1. Al₂Si₂O₇ (space group C2/m, #12): mBJ (remark: doubtful) hole effective mass m_h* harmonically averaged over directions 3.056 mₑ
2. NaLiMg2B2N4 (space group C222): TASK hole effective mass m_h* harmonically averaged over directions 1.414 mₑ
3. Na₅InO₄ (space group C2/m, #12): DFT-PBEsol (remark: doubtful) hole effective mass m_h* harmonically averaged over directions 1.816 mₑ
4. LaAlTe₂ (space group Pm, #6): DFT (r2SCAN) hole effective mass m_h* harmonically averaged over directions 0.179 mₑ
5. SnBiO₂Br (space group I4mm, #107): LDA (VWN) hole effective mass m_h* harmonically averaged over directions 1.164 mₑ
6. KNaMg2Ge4O10F2 (space group C2/m): DFT (r2SCAN) (remark: doubtful) hole effective mass m_h* harmonically averaged over directions 3.378 mₑ
7. Ba₂Ca₂BiTe₂Br (space group I4/mmm, #139): SCAN+rVV10 hole effective mass m_h* harmonically averaged over directions 0.306 mₑ
8. Na₂Ag₂ThS₄ (space group C2/m, #12): DFT-PBEsol hole effective mass m_h* harmonically averaged over directions 0.707 mₑ, VRH shear modulus G 16.72 GPa, Hill-averaged Young's modulus 43.57 GPa, Voigt-Reuss-Hill Poisson ratio ν_VRH 0.303, v_L (polycrystal) 3.378 km s⁻¹
9. Sr₂InRh₃O₈ (space group R3m, #160): DFT (r2SCAN) (remark: doubtful) hole effective mass m_h* harmonically averaged over directions 2.689 mₑ
10. Ag3In2I5 (space group C2/m): DFT-PBEsol hole effective mass m_h* harmonically averaged over directions 0.586 mₑ, VRH shear modulus G 8.69 GPa, Hill-averaged Young's modulus 23.68 GPa, Voigt-Reuss-Hill Poisson ratio ν_VRH 0.362, v_L (polycrystal) 2.504 km s⁻¹
11. RbAlS2 (space group Ama2): DFT (r2SCAN) (remark: doubtful) hole effective mass m_h* harmonically averaged over directions 2.491 mₑ
12. RbLiSnCl₆ (space group P312, #149): DFT (LDA) (remark: doubtful) hole effective mass m_h* harmonically averaged over directions 5.176 mₑ
13. CdZn3S3Te (space group P3m1): r²SCAN+rVV10 hole effective mass m_h* harmonically averaged over directions 0.313 mₑ
14. Li₂PbGeSe₃S (space group Cm, #8): DFT-PBEsol hole effective mass m_h* harmonically averaged over directions 0.593 mₑ, VRH shear modulus G 17.66 GPa, Hill-averaged Young's modulus 45.12 GPa, highest Gamma-point phonon wavenumber of the calculated cell 374.5 1/cm, mixing enthalpy with respect to I4̄2m Li₂PbGeSe₄ and I4̄2m Li₂PbGeS₄ 1.823 meV/atom, Voigt-Reuss-Hill Poisson ratio ν_VRH 0.277
15. Au₂ZnSiS₄ (space group I4̄2m, #121): DFT-PBEsol (remark: doubtful: the gap is so narrow that the bands may be inverted) hole effective mass m_h* harmonically averaged over directions 0.168 mₑ
16. Ba2MgP2 (space group Cmc21): DFT (LDA) hole effective mass m_h* harmonically averaged over directions 0.467 mₑ
17. Ca₃BPO₃ (space group P6₃/mmc, #194): DFT (r2SCAN) (remark: doubtful) hole effective mass m_h* harmonically averaged over directions 1.548 mₑ
18. Y₂Sc₃AgSe₈ (space group R3m, #160): DFT (r2SCAN) hole effective mass m_h* harmonically averaged over directions 0.732 mₑ
19. In₂Ga₅P₃As₄ (space group R3m, #160): DFT (r2SCAN) hole effective mass m_h* harmonically averaged over directions 0.146 mₑ
20. Ba₂SnS₃ (space group C2/c, #15): DFT-PBEsol hole effective mass m_h* harmonically averaged over directions 0.709 mₑ, highest Gamma-point phonon wavenumber of the calculated cell 222.6 1/cm
21. NaCaCdBi (space group F4̄3m, #216): HSEsol (remark: doubtful: the gap is so narrow that the bands may be inverted) hole effective mass m_h* harmonically averaged over directions 0.088 mₑ
22. BaGaTaO₅ (space group C2/c, #15): DFT (LDA) hole effective mass m_h* harmonically averaged over directions 2.713 mₑ
23. YScLu₄Ta₂O₁₄ (space group C2/m, #12): DFT (r2SCAN) hole effective mass m_h* harmonically averaged over directions 1.708 mₑ, highest Gamma-point phonon wavenumber of the calculated cell 910.3 1/cm
24. MgHgZnSe3 (space group Pmm2): DFT (LDA) hole effective mass m_h* harmonically averaged over directions 0.155 mₑ
25. CsCaAt₃ (space group P6₃/mmc, #194): DFT (r2SCAN) hole effective mass m_h* harmonically averaged over directions 0.891 mₑ
26. SrCa₃Te₂S₂ (space group Cmmm, #65): WC hole effective mass m_h* harmonically averaged over directions 0.373 mₑ
27. CaGeBr₄ (space group C2/m, #12): rVV10 (remark: doubtful) hole effective mass m_h* harmonically averaged over directions 1.012 mₑ
28. BaTaNbO₆ (space group Cm, #8): r²SCAN+D3(BJ) (remark: doubtful) hole effective mass m_h* harmonically averaged over directions 1.370 mₑ
29. KGe₂H₃O₅ (space group P1, #1): r²SCAN+D3(BJ) (remark: doubtful) hole effective mass m_h* harmonically averaged over directions 2.771 mₑ
30. SrNa2SiS3Se (space group Cm): DFT (r2SCAN) hole effective mass m_h* harmonically averaged over directions 1.176 mₑ, VRH shear modulus G 19.56 GPa, Hill-averaged Young's modulus 47.63 GPa, Voigt-Reuss-Hill Poisson ratio ν_VRH 0.218, v_L (polycrystal) 4.234 km s⁻¹
31. Ga₃Al₂P₄As (space group R3m, #160): r²SCAN+D4 hole effective mass m_h* harmonically averaged over directions 0.296 mₑ
32. K₂Al₂Se₃S (space group P1, #1): WC hole effective mass m_h* harmonically averaged over directions 2.323 mₑ, mixing enthalpy with respect to C2 KAlS₂ and C2 KAlSe₂ 2.794 meV/atom